Computed values

With optB88-vdW//rev-vdW-DF2, we obtain for Mo(CO)_ads → Mo_ads + CO_ads on molybdenum (321) (remark: this method puts whole depositions too far uphill) a reaction energy (each species adsorbed separately) of 0.16 eV.

Calculations on a single fluorine atom on the clean, distorted (100) face of cubic TaN with rev-vdW-DF2 (remark: a soft, vacancy-free slab, unlike the real crystal) yield a distance to the nearest Ta atom (at its lowest site) of 1.93 Å, a height above the clean surface's outermost atom (at its lowest site) of 1.61 Å, a Bader charge (at its lowest site) of -0.69 e and a magnitude of its Hirshfeld spin moment (at its lowest site) of 0.00 μB.

With rev-vdW-DF2, we obtain for Pt(acac)2(ad) → Pt(acac)(ad) + acac(ad) on the (111) face of platinum (acac: acetylacetonate) (remark: DFT didn't follow the whole path; the saddle is mainly another motion than the bond's breaking) a Pt-O distance in the transition state (breaking bond) of 3.32 Å, a magnitude of the transition state's imaginary frequency (rigid slab) of 10 cm-1, a net Bader charge on the adsorbate in the transition state of 0.09 e and a zero-point correction to the forward barrier of -0.09 eV.

Calculations on the dissociation of adsorbed CH2C(C)CH into adsorbed CH2CC and adsorbed CH on the Ru/Si-terminated (110) surface of CsCl-type RuSi with harmonic transition-state theory on optB88-vdW//rev-vdW-DF2 (remark: the same calculation in rev-vdW-DF2 missed its lab check on barriers) yield a log10 of the forward rate constant in s⁻¹ (200 °C) of 5.6, a log10 of the forward rate constant in s⁻¹ (300 °C) of 7.1, a log10 of the forward rate constant in s⁻¹ (400 °C) of 8.2 and a log10 of the backward rate constant in s⁻¹ (300 °C, per site at unit coverages) of 6.4.

With PBEsol, we obtain for the band of the O-H stretch of hydrogen-bonded OH bonded to Si (2 modes per cell) at the reacting site before the step Hf-O-H* + ZrCl4 → Hf-O-ZrCl3* + HCl (earlier: HfCl4 binds at O-H and loses Cl as HCl, then H2O replaces the grafted group's Cl with OH, releasing HCl (three times)) on α-cristobalite SiO2(101) with 4.9 single silanols per nm² (1.6 nm² cell) a mean length of the stretching bonds of 1.004 Å.

With PBEsol on HSE06 geometries, we obtain for a Mg dopant on a Ga site paired with a vacant N site in wurtzite GaN [P63mc] (Q = +1, S = 1/2, point group ~Cs) (remark: this charge is never the stable one) a net spin on all the Ga atoms of 0.53 electrons, a net spin on all the Mg atoms of 0.11 electrons and a net spin on all the N atoms of 0.36 electrons.

Calculations on the reaction I(g) → I(surface) on initially clean Al(110) after adsorption of 8.9 I atoms per nm² (in-plane supercell area: 0.90 nm2) with RPBE//r²SCAN+rVV10 (remark: r2SCAN+rVV10 missed its lab check; a rebuilt layer, which a real surface needn't reach) yield a mean reaction energy (from zero up to this coverage) of -2.01 eV.

Calculations on bis(cyclopentadienyl)ruthenium adsorbed on a full inhibitor layer of pyridine (bound by pyridine → C5H4N* + ½ H2; 4.5 per nm²) on bare TiN(100) (1.78 nm² cell) with r²SCAN+rVV10 yield a shortest distance from the molecule's Ru to an inhibitor's H of 3.05 Å, a height of the precursor's Ru above the undisturbed layer's top heavy atom of 3.1 Å and a net Bader charge of the adsorbed molecule of 0.02 e.